Relaxed structures from a DFT study of O at the Σ3 (112)[1-10] symmetric tilt grain boundary in bcc Ta

They can include metastable forms and reference structures, such as a clean host or a free molecule. Learned potentials proposed many of the starting structures, and made any amorphous part.

A periodic cell (OTa108), relaxed in r2SCAN with the first 12 atoms held:
109
Lattice="9.3474 0 0 4.6737 8.5862 0 0 0 24.359" pbc="T T T"
Ta 1.168 1.592 0.673
Ta 5.842 1.592 0.673
Ta 5.842 4.454 0.673
Ta 10.516 4.454 0.673
Ta 5.842 7.316 0.673
Ta 10.516 7.316 0.673
Ta 3.505 0.161 23.686
Ta 8.179 0.161 23.686
Ta 3.506 3.023 23.686
Ta 8.179 3.023 23.686
Ta 3.506 5.885 23.686
Ta 8.179 5.885 23.686
Ta 3.506 0.755 2.071
Ta 8.178 0.753 2.072
Ta 3.505 3.618 2.065
Ta 8.18 3.616 2.07
Ta 8.179 6.478 2.074
Ta 12.853 6.479 2.071
Ta 5.837 2.677 3.374
Ta 10.523 2.678 3.374
Ta 5.841 5.542 3.377
Ta 10.52 5.541 3.377
Ta 5.847 8.402 3.383
Ta 10.513 8.4 3.383
Ta 3.507 1.72 4.728
Ta 8.181 1.725 4.716
Ta 3.509 4.581 4.721
Ta 8.181 4.587 4.716
Ta 8.182 7.444 4.745
Ta 12.856 7.449 4.728
Ta 1.173 0.778 6.078
Ta 5.847 0.778 6.078
Ta 5.835 3.643 6.063
Ta 10.531 3.644 6.062
Ta 5.839 6.51 6.082
Ta 10.53 6.511 6.082
Ta 3.511 2.682 7.431
Ta 8.186 2.686 7.365
Ta 3.513 5.555 7.428
Ta 8.186 5.559 7.424
Ta 12.86 8.418 7.427
Ta 8.186 8.419 7.451
Ta 1.174 1.733 8.761
Ta 5.852 1.731 8.761
Ta 5.811 4.61 8.757
Ta 10.563 4.612 8.757
Ta 5.826 7.469 8.792
Ta 10.549 7.47 8.792
Ta 8.188 3.826 9.866
Ta 3.514 0.79 10.103
Ta 8.187 0.838 10.126
Ta 3.514 3.62 10.104
Ta 12.862 6.498 10.11
Ta 8.189 6.571 10.106
O 8.187 2.563 11.51
Ta 5.897 2.724 11.493
Ta 10.477 2.723 11.493
Ta 5.85 5.609 11.502
Ta 10.526 5.608 11.504
Ta 5.834 8.456 11.524
Ta 10.541 8.456 11.525
Ta 3.511 1.29 12.845
Ta 3.512 4.106 12.845
Ta 8.186 4.214 12.907
Ta 12.86 6.929 12.881
Ta 8.187 7.054 12.87
Ta 8.185 1.162 13.038
Ta 1.192 2.107 14.28
Ta 5.832 2.108 14.281
Ta 5.851 4.973 14.251
Ta 10.521 4.973 14.252
Ta 5.829 7.835 14.276
Ta 10.543 7.836 14.276
Ta 3.513 0.208 15.583
Ta 3.513 3.06 15.581
Ta 8.187 3.079 15.572
Ta 3.514 5.904 15.587
Ta 8.187 5.934 15.561
Ta 8.187 0.178 15.652
Ta 1.182 1.175 16.949
Ta 5.841 1.175 16.948
Ta 5.847 4.037 16.922
Ta 10.523 4.037 16.922
Ta 5.856 6.896 16.932
Ta 10.515 6.896 16.932
Ta 3.509 2.13 18.285
Ta 8.183 2.14 18.29
Ta 3.509 4.99 18.28
Ta 8.183 4.997 18.272
Ta 8.182 7.853 18.287
Ta 12.856 7.857 18.292
Ta 1.172 0.235 19.637
Ta 5.841 0.235 19.636
Ta 5.842 3.097 19.632
Ta 10.519 3.097 19.632
Ta 5.844 5.957 19.63
Ta 10.517 5.958 19.63
Ta 3.505 1.206 20.983
Ta 8.178 1.208 20.984
Ta 3.505 4.07 20.976
Ta 8.179 4.067 20.975
Ta 8.178 6.929 20.981
Ta 12.852 6.929 20.981
Ta 5.841 2.159 22.29
Ta 10.517 2.159 22.29
Ta 5.842 5.02 22.285
Ta 10.516 5.021 22.285
Ta 5.842 7.883 22.29
Ta 10.516 7.883 22.29

A periodic cell (OTa108), relaxed in r2SCAN with the first 12 atoms held:
109
Lattice="9.3474 0 0 4.6737 8.5862 0 0 0 24.359" pbc="T T T"
Ta 1.168 1.592 0.673
Ta 5.842 1.592 0.673
Ta 5.842 4.454 0.673
Ta 10.516 4.454 0.673
Ta 5.842 7.316 0.673
Ta 10.516 7.316 0.673
Ta 3.505 0.161 23.686
Ta 8.179 0.161 23.686
Ta 3.506 3.023 23.686
Ta 8.179 3.023 23.686
Ta 3.506 5.885 23.686
Ta 8.179 5.885 23.686
Ta 3.507 0.729 2.072
Ta 8.185 0.729 2.068
Ta 3.507 3.592 2.078
Ta 8.182 3.591 2.075
Ta 8.18 6.451 2.072
Ta 12.855 6.453 2.072
Ta 5.847 2.644 3.381
Ta 10.523 2.64 3.388
Ta 5.842 5.502 3.387
Ta 10.522 5.501 3.383
Ta 5.846 8.365 3.381
Ta 10.527 8.368 3.377
Ta 3.516 1.671 4.731
Ta 8.193 1.671 4.726
Ta 3.511 4.534 4.746
Ta 8.19 4.528 4.737
Ta 8.194 7.388 4.714
Ta 12.867 7.396 4.726
Ta 1.183 0.71 6.087
Ta 5.877 0.701 6.06
Ta 5.858 3.57 6.084
Ta 10.533 3.556 6.101
Ta 5.847 6.431 6.087
Ta 10.538 6.413 6.07
Ta 3.535 2.603 7.441
Ta 8.209 2.62 7.432
Ta 8.197 5.461 7.431
Ta 8.215 8.308 7.36
Ta 12.893 8.342 7.431
Ta 3.51 5.47 7.466
Ta 5.918 1.663 8.744
Ta 1.212 1.659 8.834
Ta 5.841 4.515 8.789
Ta 10.526 4.51 8.811
Ta 5.869 7.368 8.774
Ta 10.559 7.353 8.764
Ta 3.756 0.509 9.957
Ta 8.184 0.712 10.104
Ta 3.489 3.508 10.144
Ta 8.151 3.578 10.111
Ta 3.531 6.427 10.123
Ta 8.172 6.376 10.104
O 2.312 1.661 10.832
Ta 5.838 2.728 11.499
Ta 5.815 5.592 11.509
Ta 10.506 5.683 11.538
Ta 5.827 8.48 11.467
Ta 10.552 8.478 11.534
Ta 10.323 2.932 11.694
Ta 3.465 1.392 12.819
Ta 8.163 1.358 12.859
Ta 3.474 4.269 12.877
Ta 8.094 4.266 12.894
Ta 8.164 7.117 12.852
Ta 12.86 7.099 12.859
Ta 5.834 7.949 14.241
Ta 5.814 2.214 14.263
Ta 10.487 2.228 14.324
Ta 5.814 5.087 14.285
Ta 10.476 5.088 14.275
Ta 10.5 7.948 14.281
Ta 3.492 0.314 15.56
Ta 8.173 0.301 15.573
Ta 3.49 3.17 15.574
Ta 8.145 3.169 15.598
Ta 3.493 6.025 15.584
Ta 8.161 6.039 15.582
Ta 1.154 1.263 16.939
Ta 5.827 1.26 16.924
Ta 5.827 4.124 16.933
Ta 10.502 4.127 16.937
Ta 5.829 6.991 16.924
Ta 10.505 6.985 16.923
Ta 3.494 2.207 18.278
Ta 8.162 2.209 18.284
Ta 3.498 5.069 18.285
Ta 8.164 5.073 18.286
Ta 8.169 7.933 18.269
Ta 12.844 7.931 18.275
Ta 1.158 0.289 19.627
Ta 5.831 0.289 19.625
Ta 5.831 3.151 19.629
Ta 10.505 3.152 19.631
Ta 5.833 6.015 19.632
Ta 10.508 6.014 19.627
Ta 3.496 1.245 20.975
Ta 8.169 1.246 20.976
Ta 3.497 4.107 20.979
Ta 8.17 4.109 20.98
Ta 8.173 6.97 20.975
Ta 12.844 6.971 20.976
Ta 5.837 2.185 22.288
Ta 10.512 2.184 22.286
Ta 5.838 5.047 22.288
Ta 10.513 5.047 22.287
Ta 5.838 7.909 22.286
Ta 10.511 7.909 22.287

A periodic cell (OTa108), relaxed in r2SCAN with the first 12 atoms held:
109
Lattice="9.3474 0 0 4.6737 8.5862 0 0 0 24.359" pbc="T T T"
Ta 1.168 1.592 0.673
Ta 5.842 1.592 0.673
Ta 5.842 4.454 0.673
Ta 10.516 4.454 0.673
Ta 5.842 7.316 0.673
Ta 10.516 7.316 0.673
Ta 3.505 0.161 23.686
Ta 8.179 0.161 23.686
Ta 3.506 3.023 23.686
Ta 8.179 3.023 23.686
Ta 3.506 5.885 23.686
Ta 8.179 5.885 23.686
Ta 3.508 0.746 2.07
Ta 8.182 0.743 2.076
Ta 3.503 3.605 2.074
Ta 8.184 3.607 2.073
Ta 8.188 6.471 2.071
Ta 12.856 6.468 2.076
Ta 5.848 2.653 3.383
Ta 10.518 2.661 3.392
Ta 5.853 5.514 3.367
Ta 10.525 5.521 3.381
Ta 5.848 8.384 3.381
Ta 10.526 8.381 3.378
Ta 3.515 1.7 4.727
Ta 8.187 1.688 4.747
Ta 8.2 4.547 4.719
Ta 3.512 4.562 4.733
Ta 8.211 7.419 4.714
Ta 12.865 7.427 4.738
Ta 5.878 6.444 6.012
Ta 1.19 0.741 6.08
Ta 5.862 0.752 6.077
Ta 5.856 3.596 6.071
Ta 10.524 3.613 6.104
Ta 10.558 6.484 6.085
Ta 3.493 2.67 7.432
Ta 8.178 2.653 7.446
Ta 3.537 5.528 7.429
Ta 8.228 5.5 7.422
Ta 8.252 8.391 7.398
Ta 12.891 8.397 7.487
Ta 6.091 7.238 8.631
Ta 1.149 1.672 8.798
Ta 5.779 1.736 8.782
Ta 5.845 4.526 8.782
Ta 10.563 4.572 8.797
Ta 10.531 7.439 8.805
O 4.66 8.401 9.48
Ta 3.49 0.748 10.1
Ta 3.481 3.623 10.104
Ta 8.182 3.703 10.108
Ta 8.239 6.468 10.125
Ta 12.88 6.551 10.094
Ta 7.921 1.012 10.283
Ta 5.779 2.783 11.541
Ta 10.504 2.758 11.518
Ta 5.848 5.639 11.513
Ta 10.527 5.608 11.519
Ta 5.797 8.491 11.463
Ta 10.439 8.471 11.577
Ta 3.458 1.308 12.858
Ta 3.486 4.19 12.86
Ta 8.157 4.156 12.87
Ta 8.143 7.029 12.873
Ta 12.827 7.04 12.877
Ta 8.147 1.298 12.967
Ta 5.82 7.892 14.246
Ta 5.797 2.164 14.283
Ta 10.507 2.17 14.271
Ta 5.821 5.031 14.257
Ta 10.493 5.022 14.272
Ta 10.486 7.884 14.293
Ta 8.162 0.243 15.602
Ta 3.475 0.252 15.58
Ta 3.487 3.116 15.586
Ta 8.164 3.114 15.58
Ta 3.488 5.972 15.585
Ta 8.158 5.976 15.575
Ta 1.154 1.217 16.933
Ta 5.819 1.22 16.938
Ta 5.824 4.082 16.93
Ta 10.503 4.078 16.93
Ta 5.829 6.943 16.922
Ta 10.495 6.939 16.933
Ta 3.489 2.169 18.285
Ta 8.163 2.171 18.281
Ta 3.492 5.031 18.281
Ta 8.163 5.032 18.275
Ta 8.16 7.892 18.283
Ta 12.839 7.893 18.283
Ta 1.155 0.26 19.632
Ta 5.827 0.262 19.631
Ta 5.83 3.123 19.631
Ta 10.503 3.123 19.633
Ta 5.829 5.985 19.629
Ta 10.501 5.986 19.628
Ta 3.495 1.223 20.981
Ta 8.168 1.225 20.978
Ta 3.495 4.086 20.978
Ta 8.169 4.087 20.976
Ta 8.167 6.947 20.98
Ta 12.843 6.948 20.979
Ta 5.838 2.171 22.288
Ta 10.512 2.171 22.288
Ta 5.838 5.033 22.286
Ta 10.51 5.033 22.286
Ta 5.836 7.894 22.289
Ta 10.511 7.895 22.287

A periodic cell (OTa108), relaxed in r2SCAN with the first 12 atoms held:
109
Lattice="9.3474 0 0 4.6737 8.5862 0 0 0 24.359" pbc="T T T"
Ta 1.168 1.592 0.673
Ta 5.842 1.592 0.673
Ta 5.842 4.454 0.673
Ta 10.516 4.454 0.673
Ta 5.842 7.316 0.673
Ta 10.516 7.316 0.673
Ta 3.505 0.161 23.686
Ta 8.179 0.161 23.686
Ta 3.506 3.023 23.686
Ta 8.179 3.023 23.686
Ta 3.506 5.885 23.686
Ta 8.179 5.885 23.686
Ta 3.509 0.734 2.072
Ta 8.184 0.733 2.069
Ta 3.504 3.598 2.085
Ta 8.18 3.59 2.075
Ta 8.186 6.449 2.063
Ta 12.86 6.46 2.07
Ta 5.845 2.649 3.382
Ta 10.519 2.636 3.396
Ta 5.84 5.511 3.384
Ta 10.53 5.492 3.371
Ta 5.849 8.375 3.384
Ta 10.542 8.367 3.368
Ta 3.52 1.678 4.73
Ta 8.191 1.687 4.724
Ta 8.183 4.534 4.722
Ta 8.209 7.38 4.663
Ta 12.889 7.417 4.73
Ta 3.507 4.548 4.755
Ta 1.2 0.74 6.138
Ta 5.907 0.741 6.051
Ta 5.821 3.605 6.087
Ta 10.507 3.588 6.091
Ta 10.559 6.438 6.068
Ta 5.864 6.459 6.079
Ta 8.425 8.166 7.284
Ta 8.113 2.673 7.431
Ta 8.177 5.458 7.434
Ta 3.473 2.613 7.459
Ta 3.529 5.513 7.453
Ta 12.858 8.38 7.452
O 2.317 0.744 8.102
Ta 5.821 1.689 8.797
Ta 5.803 4.554 8.792
Ta 10.502 4.609 8.806
Ta 10.564 7.397 8.817
Ta 5.861 7.467 8.782
Ta 10.26 1.907 8.961
Ta 3.461 0.748 10.07
Ta 3.468 3.612 10.13
Ta 8.118 3.637 10.136
Ta 8.169 6.486 10.109
Ta 12.856 6.472 10.121
Ta 8.106 0.746 10.166
Ta 5.785 2.758 11.534
Ta 5.814 5.633 11.503
Ta 10.493 5.652 11.539
Ta 5.816 8.498 11.532
Ta 10.486 8.492 11.535
Ta 10.464 2.798 11.605
Ta 3.476 1.332 12.863
Ta 8.135 1.358 12.894
Ta 3.483 4.21 12.874
Ta 8.139 4.217 12.89
Ta 8.153 7.067 12.861
Ta 12.831 7.078 12.869
Ta 5.81 2.191 14.283
Ta 10.499 2.189 14.297
Ta 5.818 5.052 14.275
Ta 10.493 5.053 14.274
Ta 5.821 7.914 14.274
Ta 10.492 7.914 14.278
Ta 3.488 0.273 15.583
Ta 8.158 0.273 15.589
Ta 3.49 3.14 15.59
Ta 8.158 3.137 15.595
Ta 3.488 6 15.584
Ta 8.16 5.999 15.585
Ta 1.151 1.236 16.936
Ta 5.823 1.233 16.936
Ta 5.826 4.098 16.937
Ta 10.5 4.098 16.936
Ta 5.824 6.96 16.93
Ta 10.499 6.958 16.93
Ta 3.491 2.185 18.286
Ta 8.163 2.184 18.287
Ta 3.491 5.047 18.283
Ta 8.163 5.046 18.284
Ta 8.163 7.908 18.28
Ta 12.837 7.907 18.282
Ta 1.155 0.273 19.631
Ta 5.828 0.272 19.633
Ta 5.83 3.135 19.634
Ta 10.503 3.135 19.633
Ta 5.829 5.997 19.632
Ta 10.502 5.997 19.631
Ta 3.496 1.233 20.979
Ta 8.169 1.233 20.98
Ta 3.496 4.095 20.98
Ta 8.169 4.096 20.981
Ta 8.169 6.958 20.978
Ta 12.842 6.957 20.978
Ta 5.838 2.176 22.29
Ta 10.512 2.176 22.288
Ta 5.837 5.038 22.289
Ta 10.512 5.038 22.288
Ta 5.836 7.9 22.287
Ta 10.511 7.899 22.287

A periodic cell (OTa108), relaxed in r2SCAN with the first 12 atoms held:
109
Lattice="9.3474 0 0 4.6737 8.5862 0 0 0 24.359" pbc="T T T"
Ta 1.168 1.592 0.673
Ta 5.842 1.592 0.673
Ta 5.842 4.454 0.673
Ta 10.516 4.454 0.673
Ta 5.842 7.316 0.673
Ta 10.516 7.316 0.673
Ta 3.505 0.161 23.686
Ta 8.179 0.161 23.686
Ta 3.506 3.023 23.686
Ta 8.179 3.023 23.686
Ta 3.506 5.885 23.686
Ta 8.179 5.885 23.686
Ta 3.505 0.746 2.063
Ta 8.178 0.743 2.074
Ta 3.505 3.605 2.059
Ta 8.179 3.604 2.061
Ta 8.178 6.473 2.076
Ta 12.852 6.467 2.086
Ta 5.854 2.668 3.364
Ta 10.504 2.667 3.364
Ta 5.85 5.536 3.383
Ta 10.509 5.536 3.383
Ta 5.842 8.39 3.385
Ta 10.517 8.39 3.385
Ta 3.507 1.696 4.663
Ta 8.181 1.696 4.735
Ta 3.508 4.585 4.711
Ta 8.182 4.569 4.721
Ta 8.181 7.432 4.746
Ta 12.855 7.439 4.747
Ta 5.891 3.632 6.043
Ta 10.473 3.628 6.044
Ta 1.173 0.744 6.08
Ta 5.844 0.747 6.079
Ta 5.869 6.488 6.093
Ta 10.495 6.488 6.094
Ta 3.51 2.841 7.154
Ta 8.183 5.496 7.442
Ta 3.509 5.577 7.427
Ta 8.183 2.632 7.451
Ta 8.183 8.397 7.473
Ta 12.856 8.387 7.465
Ta 1.221 1.649 8.801
O 3.51 1.662 8.793
Ta 5.799 1.651 8.8
Ta 5.845 4.517 8.779
Ta 10.524 4.517 8.777
Ta 5.848 7.371 8.817
Ta 10.518 7.371 8.818
Ta 8.183 0.68 10.122
Ta 3.51 3.49 10.087
Ta 8.185 3.505 10.113
Ta 8.184 6.315 10.146
Ta 3.51 6.404 10.127
Ta 3.51 0.435 10.404
Ta 5.842 2.666 11.54
Ta 10.527 2.667 11.539
Ta 5.826 5.518 11.519
Ta 10.544 5.516 11.519
Ta 5.803 8.37 11.574
Ta 10.564 8.368 11.574
Ta 8.183 1.29 12.881
Ta 8.182 4.145 12.863
Ta 3.51 4.17 12.862
Ta 8.183 7.029 12.878
Ta 12.857 7.011 12.883
Ta 3.508 1.327 12.957
Ta 5.862 2.154 14.297
Ta 10.504 2.155 14.298
Ta 5.852 5.009 14.278
Ta 10.514 5.008 14.278
Ta 5.844 7.873 14.314
Ta 10.522 7.872 14.314
Ta 3.51 0.231 15.62
Ta 8.184 0.235 15.606
Ta 3.51 3.096 15.59
Ta 8.184 3.103 15.589
Ta 3.51 5.957 15.59
Ta 8.184 5.958 15.59
Ta 1.169 1.202 16.95
Ta 5.848 1.202 16.949
Ta 5.846 4.065 16.937
Ta 10.519 4.065 16.937
Ta 5.843 6.922 16.944
Ta 10.521 6.922 16.944
Ta 3.507 2.159 18.291
Ta 8.18 2.16 18.293
Ta 3.507 5.02 18.285
Ta 8.181 5.02 18.285
Ta 8.18 7.88 18.294
Ta 12.855 7.881 18.293
Ta 1.166 0.253 19.642
Ta 5.843 0.252 19.642
Ta 5.842 3.114 19.636
Ta 10.515 3.114 19.636
Ta 5.841 5.975 19.636
Ta 10.515 5.975 19.635
Ta 3.502 1.219 20.985
Ta 8.176 1.219 20.986
Ta 3.503 4.081 20.98
Ta 8.176 4.081 20.981
Ta 8.177 6.943 20.984
Ta 12.85 6.943 20.984
Ta 5.841 2.166 22.29
Ta 10.514 2.167 22.29
Ta 5.84 5.029 22.29
Ta 10.515 5.029 22.29
Ta 5.841 7.89 22.291
Ta 10.515 7.89 22.291

A periodic cell (OTa108), relaxed in r2SCAN with the first 12 atoms held:
109
Lattice="9.3474 0 0 4.6737 8.5862 0 0 0 24.359" pbc="T T T"
Ta 1.168 1.592 0.673
Ta 5.842 1.592 0.673
Ta 5.842 4.454 0.673
Ta 10.516 4.454 0.673
Ta 5.842 7.316 0.673
Ta 10.516 7.316 0.673
Ta 3.505 0.161 23.686
Ta 8.179 0.161 23.686
Ta 3.506 3.023 23.686
Ta 8.179 3.023 23.686
Ta 3.506 5.885 23.686
Ta 8.179 5.885 23.686
Ta 3.511 0.756 2.066
Ta 8.172 0.756 2.068
Ta 3.509 3.618 2.063
Ta 8.174 3.619 2.062
Ta 8.18 6.479 2.076
Ta 12.85 6.478 2.076
Ta 5.842 2.677 3.37
Ta 10.515 2.683 3.359
Ta 5.842 5.545 3.386
Ta 10.515 5.542 3.394
Ta 5.841 8.406 3.365
Ta 10.514 8.399 3.382
Ta 3.516 1.731 4.705
Ta 8.17 1.731 4.706
Ta 3.516 4.601 4.725
Ta 8.172 4.601 4.725
Ta 8.18 7.454 4.733
Ta 12.854 7.454 4.733
Ta 1.17 0.773 5.998
Ta 10.518 3.66 6.047
Ta 5.845 0.775 6.078
Ta 5.846 3.651 6.069
Ta 5.845 6.514 6.095
Ta 10.518 6.516 6.099
Ta 3.557 2.724 7.39
Ta 8.135 2.722 7.391
Ta 3.53 5.578 7.444
Ta 8.16 5.578 7.443
Ta 8.183 8.424 7.422
Ta 12.855 8.421 7.423
Ta 1.174 1.935 8.484
Ta 5.847 1.71 8.786
Ta 5.846 4.58 8.789
Ta 10.52 4.658 8.772
Ta 5.846 7.483 8.817
Ta 10.52 7.467 8.812
Ta 3.453 0.748 10.101
Ta 8.24 0.746 10.103
O 1.172 0.751 10.113
Ta 3.516 3.618 10.09
Ta 8.178 3.618 10.089
Ta 8.175 6.472 10.14
Ta 12.864 6.471 10.139
Ta 10.521 2.648 11.476
Ta 5.846 2.682 11.496
Ta 5.846 5.486 11.534
Ta 10.519 5.563 11.524
Ta 10.519 8.442 11.523
Ta 5.845 8.26 11.813
Ta 3.515 1.207 12.878
Ta 8.173 1.205 12.879
Ta 3.483 4.066 12.86
Ta 8.205 4.065 12.86
Ta 8.204 6.923 12.927
Ta 12.832 6.922 12.927
Ta 1.17 2.072 14.254
Ta 5.844 2.09 14.257
Ta 5.845 4.924 14.279
Ta 10.518 4.948 14.262
Ta 10.518 7.816 14.283
Ta 5.843 7.764 14.426
Ta 3.529 0.19 15.616
Ta 8.16 0.19 15.617
Ta 3.503 3.041 15.576
Ta 8.185 3.041 15.576
Ta 3.494 5.895 15.605
Ta 8.195 5.894 15.606
Ta 1.17 1.164 16.943
Ta 5.843 1.157 16.942
Ta 5.843 4.01 16.931
Ta 10.517 4.019 16.922
Ta 5.843 6.869 16.975
Ta 10.517 6.877 16.955
Ta 3.504 2.12 18.287
Ta 8.178 2.121 18.288
Ta 3.5 4.979 18.288
Ta 8.183 4.979 18.288
Ta 8.183 7.845 18.301
Ta 12.846 7.845 18.301
Ta 1.166 0.225 19.644
Ta 5.84 0.225 19.645
Ta 5.839 3.087 19.631
Ta 10.514 3.085 19.631
Ta 5.84 5.945 19.645
Ta 10.514 5.946 19.645
Ta 3.502 1.198 20.985
Ta 8.175 1.198 20.986
Ta 3.502 4.058 20.979
Ta 8.177 4.058 20.978
Ta 8.177 6.921 20.988
Ta 12.849 6.92 20.989
Ta 10.514 2.15 22.29
Ta 5.841 2.153 22.289
Ta 5.841 5.011 22.289
Ta 10.514 5.012 22.291
Ta 5.841 7.873 22.29
Ta 10.514 7.877 22.295

A periodic cell (OTa107), relaxed in r2SCAN with the first 12 atoms held:
108
Lattice="9.3474 0 0 4.6737 8.5862 0 0 0 24.359" pbc="T T T"
Ta 1.168 1.592 0.673
Ta 5.842 1.592 0.673
Ta 5.842 4.454 0.673
Ta 10.516 4.454 0.673
Ta 5.842 7.316 0.673
Ta 10.516 7.316 0.673
Ta 3.505 0.161 23.686
Ta 8.179 0.161 23.686
Ta 3.506 3.023 23.686
Ta 8.179 3.023 23.686
Ta 3.506 5.885 23.686
Ta 8.179 5.885 23.686
Ta 3.504 0.752 2.079
Ta 8.178 0.753 2.076
Ta 3.505 3.613 2.074
Ta 8.178 3.612 2.08
Ta 8.179 6.479 2.081
Ta 12.853 6.476 2.083
Ta 5.843 2.674 3.393
Ta 10.515 2.673 3.394
Ta 5.841 5.536 3.384
Ta 10.515 5.537 3.383
Ta 5.843 8.398 3.392
Ta 10.514 8.397 3.392
Ta 3.506 1.701 4.73
Ta 3.506 4.577 4.728
Ta 8.18 4.574 4.742
Ta 12.853 7.445 4.745
Ta 8.18 1.712 4.751
Ta 8.18 7.443 4.76
Ta 1.179 0.761 6.111
Ta 5.836 0.761 6.111
Ta 5.856 3.628 6.102
Ta 10.507 3.628 6.101
Ta 5.852 6.483 6.077
Ta 10.508 6.484 6.077
Ta 3.508 2.693 7.369
Ta 3.509 5.523 7.445
Ta 8.182 5.554 7.429
Ta 12.856 8.42 7.437
Ta 8.182 2.678 7.46
Ta 8.183 8.433 7.518
Ta 1.251 1.694 8.825
Ta 5.769 1.696 8.825
Ta 5.853 4.555 8.805
Ta 10.513 4.555 8.804
Ta 5.799 7.403 8.75
Ta 10.565 7.405 8.751
Ta 8.184 0.769 10.074
Ta 3.509 3.487 10.068
Ta 8.184 3.634 10.089
Ta 12.857 6.469 10.088
Ta 8.183 6.72 10.122
O 8.184 8.367 11.436
Ta 5.994 8.508 11.409
Ta 10.372 8.508 11.409
Ta 5.893 2.789 11.529
Ta 10.477 2.79 11.529
Ta 5.858 5.64 11.498
Ta 10.511 5.64 11.497
Ta 8.182 1.271 12.807
Ta 3.508 1.365 12.836
Ta 3.51 4.214 12.79
Ta 12.854 7.055 12.785
Ta 8.183 4.1 12.886
Ta 8.182 6.906 13.007
Ta 1.184 2.127 14.244
Ta 5.832 2.128 14.244
Ta 5.856 4.995 14.241
Ta 10.509 4.994 14.241
Ta 5.834 7.859 14.21
Ta 10.531 7.859 14.21
Ta 3.51 0.234 15.534
Ta 8.183 0.213 15.54
Ta 3.51 3.094 15.526
Ta 3.509 5.949 15.548
Ta 8.184 3.061 15.576
Ta 8.184 5.925 15.618
Ta 1.171 1.186 16.899
Ta 5.844 1.188 16.9
Ta 10.529 4.049 16.913
Ta 5.835 4.05 16.913
Ta 5.835 6.916 16.914
Ta 10.53 6.916 16.914
Ta 3.507 2.145 18.251
Ta 8.18 2.143 18.26
Ta 3.506 5.004 18.267
Ta 8.181 5.01 18.272
Ta 8.181 7.875 18.26
Ta 12.854 7.866 18.256
Ta 1.167 0.243 19.612
Ta 5.844 0.242 19.612
Ta 5.841 3.105 19.616
Ta 10.517 3.104 19.616
Ta 5.839 5.969 19.617
Ta 10.519 5.968 19.617
Ta 3.504 1.21 20.963
Ta 8.177 1.214 20.963
Ta 3.504 4.073 20.971
Ta 8.178 4.074 20.971
Ta 8.177 6.938 20.971
Ta 12.851 6.937 20.971
Ta 5.841 2.165 22.278
Ta 10.516 2.165 22.278
Ta 5.84 5.027 22.282
Ta 10.517 5.027 22.282
Ta 5.84 7.888 22.282
Ta 10.516 7.889 22.282

A slab (OTa108, net moment 6 μB), relaxed in r2SCAN with the first 12 atoms held:
109
Lattice="9.3474 0 0 4.6737 8.5862 0 0 0 35.62" pbc="T T F"
Ta 3.502 0.194 18.485
Ta 8.176 0.194 18.485
Ta 3.503 3.056 18.485
Ta 8.176 3.056 18.485
Ta 3.503 5.918 18.485
Ta 8.176 5.918 18.485
Ta 1.166 1.617 19.835
Ta 5.839 1.617 19.835
Ta 5.839 4.479 19.835
Ta 10.513 4.479 19.835
Ta 5.839 7.341 19.835
Ta 10.513 7.341 19.835
Ta 1.17 0.149 6.499
Ta 5.844 0.149 6.499
Ta 5.844 3.01 6.499
Ta 10.518 3.011 6.499
Ta 5.844 5.872 6.499
Ta 10.518 5.873 6.499
Ta 3.507 1.324 7.645
Ta 8.181 1.324 7.645
Ta 3.508 4.186 7.645
Ta 8.181 4.186 7.645
Ta 8.181 7.048 7.645
Ta 12.855 7.048 7.645
Ta 5.844 2.191 9.023
Ta 10.518 2.191 9.023
Ta 5.844 5.053 9.023
Ta 10.518 5.053 9.023
Ta 5.844 7.915 9.023
Ta 10.518 7.915 9.023
Ta 3.506 0.296 10.377
Ta 8.179 0.296 10.377
Ta 3.506 3.158 10.377
Ta 8.179 3.158 10.377
Ta 3.506 6.02 10.377
Ta 8.18 6.02 10.377
Ta 1.167 1.266 11.707
Ta 5.841 1.265 11.707
Ta 5.841 4.128 11.707
Ta 10.515 4.128 11.707
Ta 5.841 6.99 11.707
Ta 10.515 6.99 11.707
Ta 3.504 2.215 13.064
Ta 8.177 2.215 13.064
Ta 3.504 5.077 13.064
Ta 8.178 5.077 13.064
Ta 8.178 7.939 13.064
Ta 12.851 7.939 13.064
Ta 1.166 0.297 14.421
Ta 5.84 0.297 14.421
Ta 5.839 3.159 14.421
Ta 10.513 3.159 14.421
Ta 5.839 6.022 14.421
Ta 10.513 6.021 14.421
Ta 3.502 1.266 15.768
Ta 8.176 1.266 15.769
Ta 3.502 4.128 15.768
Ta 8.176 4.128 15.768
Ta 8.176 6.991 15.769
Ta 12.849 6.991 15.769
Ta 5.839 2.214 17.082
Ta 10.513 2.213 17.081
Ta 5.839 5.076 17.082
Ta 10.513 5.076 17.082
Ta 5.839 7.938 17.082
Ta 10.513 7.938 17.082
Ta 3.499 0.753 21.233
Ta 8.178 0.751 21.236
Ta 3.498 3.615 21.234
Ta 8.175 3.61 21.233
Ta 8.173 6.477 21.232
Ta 12.849 6.479 21.235
Ta 5.835 2.669 22.549
Ta 5.836 5.532 22.542
Ta 10.51 5.534 22.535
Ta 10.509 2.666 22.557
Ta 5.84 8.392 22.559
Ta 10.511 8.398 22.551
Ta 3.489 1.7 23.906
Ta 8.177 1.692 23.918
Ta 3.494 4.568 23.897
Ta 8.174 4.559 23.899
Ta 8.173 7.43 23.904
Ta 12.851 7.432 23.917
Ta 5.828 0.733 25.233
Ta 5.831 3.599 25.224
Ta 10.501 3.582 25.241
Ta 10.505 6.443 25.236
Ta 5.845 6.463 25.233
Ta 1.168 0.734 25.294
Ta 3.477 2.628 26.577
Ta 8.174 2.613 26.582
Ta 3.505 5.502 26.613
Ta 8.175 5.468 26.582
Ta 8.178 8.336 26.625
Ta 12.859 8.358 26.608
Ta 5.808 1.756 27.937
Ta 10.486 4.577 27.916
Ta 5.886 7.451 27.933
Ta 5.856 4.639 27.95
Ta 10.515 7.437 27.958
Ta 1.183 1.712 28.238
Ta 8.142 3.403 29.1
Ta 3.439 3.499 29.087
Ta 3.582 6.384 29.126
Ta 7.997 0.567 29.16
Ta 8.246 6.217 29.158
Ta 3.783 0.416 29.27
O 2.539 1.846 29.853
